Task: estimate the r2SCAN ΔSCF on r2SCAN+rVV10 geometries result for a surface Ir atom (bonded to 9 Ir, and to Cl of the adsorbate; 1.2 Å below the adsorbate-free surface's top heavy atom; one of 3 alike) beside reacted SiCl4 (split into Cl3Si (on Ir and O) and Cl (on Ir)) on Ir(111) surface with a 1/4 ML (2×2) oxygen overlayer in fcc hollow sites (surface coverage 0.98 nm⁻²) (remark: its lab check passed, but had no case like this; other products may be lower).
Answer: Ir 4f7/2 BE (vs. EF, one-point calibration to experiment) 60.39 eV, Ir 4f7/2 relative binding energy (substrate line set to zero) -0.42 eV, Ir 4f7/2 XPS shift due to initial-state effects, measured from the substrate's own peak -0.43 eV and Ir 4f7/2 final-state shift vs. the substrate line 0.01 eV